| formula | space group | system | method | remark | result |
|---|---|---|---|---|---|
| β-Si$_{3}$N$_{4}$ | P6$_{3}$/m | P atom occupying a Si lattice site adjacent to a C atom occupying a N lattice site, charge +1, spin 1/2, on the N site with 3 Si at a mean 1.73 Å, about Cs symmetry, nucleus: Si with 4 N at 1.73 to 1.75 Å, 3.4 Å from the atom with the most spin, mean of 2 alike | PBEsol on HSE06 geometries | - | spin density integrated over the atom's Voronoi cell 0.001 electrons |
| SiClOC(CH$_{3}$)(CHC(CH$_{3}$)(O)) adsorbate on the Co/Si-terminated (100) surface of CoSi | - | - | rev-vdW-DF2 | - | minimum adsorbate–surface O–Si distance 1.79 Å; minimum adsorbate–surface C–Co distance 2.05 Å; minimum adsorbate–surface Si–Co distance 2.21 Å; shortest adsorbate-surface Si-Si bond length 2.36 Å; minimum adsorbate–surface Cl–Co distance 2.49 Å; longest C–C bond in the adsorbed species 1.51 Å |
| dried a-SiO$_{2}$ with strained, exposed Si atoms and 1.4 free OH groups per nm² | - | O atom (in C3H9HfO3; bonded to C and Hf; accepting an H bond from O; one of 2 alike) of reacted Hf(OMe)4 (split into C3H9HfO3 (on O and Si) and CH3O (on Si)), coverage = 0.69/nm2 | HSE06 ΔSCF on r2SCAN+rVV10 geometries | not checked against measurements; one small patch, and a learned potential made the glass; the surface is metastable, as it has a lower form; other products may be lower | binding-energy shift ΔE$_{b}$ of the O 1s photoemission peak, with O attached to C and Hf in gaseous hafnium(IV) methoxide as the reference -0.34 eV |
| clean Si(001)-2×1 at an in-plane strain of +3.0% | - | reaction GeH4(g) → GeH3* + H* (dissociative adsorption) at the two atoms of one dimer (bare Si and bare Si), A = 2.51 nm² per surface cell | transition-state theory on HSE06-D3(BJ)//r2SCAN+rVV10 | r2SCAN+rVV10 missed its lab check on barriers | lg(r/s⁻¹) per free surface site, gas → TS, 1 Torr, 400 °C 4.2; lg(r/s⁻¹) per free surface site, gas → TS, 1 Torr, 600 °C 4.0; lg(r/s⁻¹) per free surface site, gas → TS, 1 Torr, 800 °C 3.8; lg(r/s⁻¹) per free surface site, gas → TS, 1 Torr, 1000 °C 3.8; log10 k$_{ads}$→TS (k in s⁻¹) at 400 °C 9.9; log10 k$_{ads}$→TS (k in s⁻¹) at 600 °C 10.5 |
| thermal ALD of Ru on Ru(0001) from alternating pulses of ruthenocene (RuCp2) and O$_{2}$ | - | doses: 10 Pa for 2 s then 100 Pa for 10 s, with 5 s purges | a mean-field microkinetic model on optB88-vdW//rev-vdW-DF2 (worse than guessing on published processes) | this model missed its lab check; the model has no sink for the precursor's carbon, so any that stays limits growth; self-limited growth | net per-cycle Ru growth at 400 °C 2.1 atoms/nm² |
| *CCHO + *O → *CCO + *OH on Mo(111) | - | - | r2SCAN+rVV10//rev-vdW-DF2 | not checked against measurements | reaction energy at infinite separation of the adsorbed species 0.29 eV |
| TiN(111), with a full layer of F in the places of the next N versus amorphous SiO2 with 4.1 OH per nm² | - | initial uptake of tricarbonyl(trimethylenemethane)ruthenium after the inhibitor (dimethylamino)trimethylsilane (100 Pa; a full layer wherever it stays), under 10 Pa of precursor | transition-state theory on rev-vdW-DF2//r2SCAN+rVV10 (no better than guessing on published processes) | this method missed its lab check on sticking probabilities; first steps on ideal surfaces, not a film's selectivity; one patch of a glass that a learned potential made; the limits are for a further step that takes 1 s or no time; the reference surface relaxed to a lower form; the slab has a lower form; this approach missed its lab check on selectivity; uptake on F-covered TiN may be too high; uptake on SiO2 is rough | lower limit of log10 of the uptake rate on F-covered TiN over that on SiO2 (150 °C) 13.8; lower limit of log10 of the uptake rate on F-covered TiN over that on SiO2 (250 °C) 11.7; upper limit of log10 of the uptake rate on F-covered TiN over that on SiO2 (150 °C) 19.1; upper limit of log10 of the uptake rate on F-covered TiN over that on SiO2 (250 °C) 17.2 |
| thermal ALD cycle NbI$_{5}$ → purge → SiH$_{3}$N(CH$_{3}$)$_{2}$ → purge for NbSi$_{2}$ on the Si-terminated (10$\bar{1}$2) surface of NbSi$_{2}$ | - | doses: 10 Pa for 2 s then 100 Pa for 10 s, with 5 s purges | a mean-field microkinetic model on r2SCAN+rVV10//rev-vdW-DF2 (worse than guessing on published processes) | this model missed its lab check; saturation is unsure, as dense layers rebuild the surface; etching, with solid NbN favoured; that may be false, as this functional puts deposition too far uphill; the amount may depend on the film's assumed reach | net per-cycle Nb growth at 200 °C -1.0 atoms/nm²; net per-cycle Si growth at 200 °C -2.0 atoms/nm² |
| reduced-density amorphous InGaZnO$_{4}$ (ρ = 5.24 g cm⁻³) | - | Ga atom (bonded to 4 O; 3.27 Å from the defect) at an O vacancy (charge 0; the missing O was bonded to 1 In, 1 Ga and 1 Zn; nearest metals Zn at 1.7 Å, In at 1.7 Å, Ga at 2.8 Å, In at 3.1 Å and Ga at 3.3 Å) | r²SCAN | not checked against measurements; a learned potential made the glass; with the core hole its sign may differ | initial-state Ga 1s core-level binding energy shift relative to the Ga average in the defect-free film 0.02 eV; initial-state gallium 1s core-electron binding energy minus that of the same atom without the defect 0.07 eV |
| H-adsorbed Cu(111) (θ = 27.3 H/nm², initially adsorbate-free surface) | - | removal of one surface atom as Cu(g), surface area of 0.66 nm² per cell | rev-vdW-DF2//r2SCAN+rVV10 | not checked against measurements; a rebuilt layer, which a real surface needn't reach; an upper bound | energy required for removal at the least strongly held site found, any ligands being taken from the surface 4.04 eV |
| the reaction Rh(acac)(CO)2(g) + 21/2 O3(g) → Rh(s) + 4 CO2(g) + 3 CO(g) + 21/2 O2(g) + 7/2 H2O(g) | - | acac: acetylacetonate | ωB97M-V with measured sublimation enthalpies | this method missed its lab check | reaction enthalpy at 298 K -41.51 eV |
| gaseous TaF4(OSiMe3) | - | name: tetrafluoro(trimethylsiloxo)tantalum | binary-encounter-Bethe (BEB) theory on Hartree-Fock orbitals with an ωB97M-V threshold | not checked against measurements; Hartree-Fock's electronic state may differ from DFT's | peak electron-impact TICS 18.6 Å²; electron kinetic energy at the ionisation cross-section peak (E$_{peak}$) 94 eV |
| amorphous In-Ga-Zn oxide (In:Ga:Zn = 5:1:3) | - | Zn atom (neighbours O at 1.93, 1.94 and 2.04 Å; H at 1.64 Å; nearest metal In at 2.75 Å; 1.64 Å from the defect) at an O vacancy holding one H (charge -1; as H on metal; the missing O was bonded to 3 In and 1 Zn; nearest metals In at 1.9 Å, Zn at 2.3 Å, In at 2.3 Å, In at 2.5 Å and In at 3.7 Å) | LAK on r2SCAN geometries | such values missed their lab check; a learned potential made the glass; it may ionize in a larger cell; metals trap two of the electrons, and in HSE06 such forms are almost never as stable as charge +1 | ⁶⁷Zn quadrupolar coupling constant C_Q 15.9 MHz; asymmetry η$_{Q}$ of the quadrupole coupling tensor 0.41 |
| wurtzite-structure GaN with 20.8% of its cation sites occupied by Sc | - | zero stress, single Ga$_{38}$Sc$_{10}$N$_{48}$ SQS, homogeneous polarization switching via the nonpolar h-BN-like phase | LDA | - | ½ΔP on switching, c-axis component 126.2 μC cm⁻² |
| a-Al$_{2}$O$_{3}$ with a surface OH coverage of 7.2 per nm² | - | reaction OH* + EtOH → OEt* + H2O (EtOH = ethanol), in-plane cell area 1.11 nm², pressure of the gas 10 Pa | transition-state theory on rev-vdW-DF2//r2SCAN+rVV10 | this method missed its lab check on sticking probabilities; one patch of a glass that a learned potential made; the slab has a lower form | log10(r$_{net}$ / s⁻¹) per site at 150 °C, competing reactions neglected 1.4; log10(r$_{net}$ / s⁻¹) per site at 250 °C, competing reactions neglected 1.1; log10(r$_{net}$ / s⁻¹) per site at 350 °C, competing reactions neglected 0.9; log10(r$_{net}$ / s⁻¹) per site at 450 °C, competing reactions neglected 0.8 |
| the gas-phase dissociation SnH2Me⁻ → SnH2 + CH3⁻ | - | - | ωB97M-V//ωB97X-D3(BJ) | not checked against measurements | E$_{diss}$ at 0 K 3.38 eV |